Computed values

formula, space group, functional, calculated least direct gap [eV], calculated band gap with spin-orbit coupling [eV]
Cm2BrCl5, Pm, DFT-HSE06, 5.25, 4.94